At the the RPA on formation and cohesion (on r2SCAN's orbitals) level, trigonal Ba2SnTe3 (P-3m1) shows a cohesive energy in the random-phase approximation of 3.69 eV/atom.

At the DFT-r2SCAN level, tetragonal BaFe2P4 (I4/mmm) shows a modulus of elasticity in shear of 64 GPa and a modulus of elasticity of 143 GPa.

According to DFT-r2SCAN, monoclinic ZnAl3O5 (P21/c) has a calculated band gap Eg of 0.80 eV.

According to DFT-r2SCAN, orthorhombic MoFeSi (Cmcm) has a density of 8.05 g cm⁻³, a formation energy ΔEcp relative to the most competing phases of -10 meV/atom, a cohesive energy of 5.32 eV/atom and a DOS(EF) of 0.49 per eV per atom.

At the DFT-r2SCAN level, monoclinic Ca2RuO5 (C2) shows a formation energy of -2.17 eV/atom.

According to DFT-HSE06, triclinic Al6TaV3O16 (P-1) has a total magnetic moment per atom of 0.00 Bohr magnetons per atom.

At the DFT-r2SCAN level, monoclinic BaSn2AsN (C2/c) shows a formation energy of -0.38 eV/atom.

According to DFT-r2SCAN, the (041) orthorhombic LaCoNi4 surface (Cmmm) has a WF of 3.63 eV.

According to DFT-r2SCAN, tetragonal CaFeIrSi2 (I-4m2) has a formation energy of -0.68 eV/atom.

At the DFT-r2SCAN level, monoclinic Ti7Ge (C2/m) (remark: the magnetic order is undecided) shows a maximum atomic magnetic moment μ_max of 0.56 μB, a magnetization of 0.00 T and an abs(P(EF)) of 0.00 %.

At the DFT-r2SCAN level, the (121) orthorhombic LiTaNb2N4 surface (Pnnm) shows a surface energy σ of 2.22 J/m².

At the DFT-PBEsol level, monoclinic ZrTaCo2 (P21/m) shows a V/N of 14.7 A^3/atom.

At the DFT-r2SCAN level, Sr2Y2O5 (Pbam) shows a V/N of 15.5 A^3/atom.

At the r2SCANh level, Dy3CuSiS7 (P63) (remark: 4f levels left out) shows a calculated band gap Eg of 2.67 eV.

At the the learned potential PET-MAD, at its own relaxed structure and not DFT's level, triclinic Ba2SnGeO6 (P-1) shows a V0 (MLIP-relaxed structure) of 17.54 A^3/atom, a formation energy from a machine learning potential at its own optimized geometries of -2.411 eV/atom and a ML-potential decomposition energy (negative if stable, all structures relaxed with the same potential) of 85 meV/atom.

At the DFT-r2SCAN level, CaZrSe3 (C2/m) shows a V/N of 28.6 A^3/atom.

At the DFT-r2SCAN level, monoclinic InAlO3 (C2/m) shows a density of 5.35 g cm⁻³ and a cohesive energy of 5.45 eV/atom.

According to DFT-r2SCAN, Ca5LaCo6N6 (P21/m) has a formation energy of -0.73 eV/atom.

According to DFT-r2SCAN, hexagonal TiNbN2 (P63/mmc) has a modulus of elasticity in shear of 182 GPa and a modulus of elasticity of 455 GPa.

According to r2SCAN+rVV10, triclinic AgCu2AsO4 (P-1) has a formation energy of -0.85 eV/atom.

According to DFT-r2SCAN, orthorhombic Sr2RhO5 (Pnma) has a formation energy of -1.94 eV/atom.

According to DFT-r2SCAN, CoTe (C2/m) has a V/N of 23.2 A^3/atom.

According to DFT-r2SCAN, orthorhombic PbCu2O3 (Cmme) has a density of 8.24 g cm⁻³, a formation energy ΔEcp relative to the most competing phases of 33 meV/atom and a cohesive energy of 4.08 eV/atom.

At the DFT-r2SCAN level, the (11-23) rhombohedral GaBS3 surface (R-3c) shows a surface energy σ of 0.13 J/m².

At the r2SCAN+rVV10 level, hexagonal Sc3Ni5Cu7Cd3 (P63mc) shows a total magnetic moment per atom of 0.00 Bohr magnetons per atom.

At the r2SCAN+U+rVV10 level, tetragonal Bi2FeO5 (I41/a) shows a formation energy of -1.37 eV/atom.

According to DFT-r2SCAN, the (011) orthorhombic MnFe surface (Pmmn) has a WF of 3.63 eV.

According to DFT-r2SCAN, RbNa4Hf3Ti4Te14 (P-3m1) has a density of 5.87 g cm⁻³, a formation energy ΔEcp relative to the most competing phases of 40 meV/atom, a cohesive energy of 3.86 eV/atom and a DOS(EF) of 0.24 per eV per atom.

At the DFT-r2SCAN level, cubic CoPd4Cu3 (Im-3m) shows an incompressibility of 177 GPa.

At the r2SCAN+U level, the (0001) trigonal FeMoF6 surface (P-3m1) (remark: may be polar) shows a surface energy σ of 0.64 J/m².

At the r2SCAN+rVV10 level, VNi3P3 (Pnma) shows a total magnetic moment per atom of 0.00 Bohr magnetons per atom.

At the DFT-r2SCAN level, triclinic Sr2AlS3 (P-1) shows a total magnetic moment per atom of 0.00 Bohr magnetons per atom.